Simulation summary

Q: What does ωB97M-V/SMD//B3LYP-D4 with no outer waters give for the [Cu(C5H8NO2)(H2O)] species in an aqueous medium (distorted T-shaped, singlet, ligand bound by 1 amine N and 1 carboxyl O; ligand, in any protonation state: L-prolinate)?
A: The Wiberg bond order between copper and the ligand's amine nitrogen is 0.23, the Cu–O(carboxyl) Wiberg bond index is 0.08 and the WBI for the Cu–O_water bond is 0.18.